crystal & case & theory & remark & binding energy to the surface (negative if bound) [eV] \\
\hline
HI adsorbed on Ru(0001) precovered with 1.9 chd per nm² & 1.59 nm² cell, chd: 1,3-cyclohexadiene & r²SCAN+rVV10//rev-vdW-DF2 & the same calculation in rev-vdW-DF2 missed its lab check on clean surfaces & -0.82 \\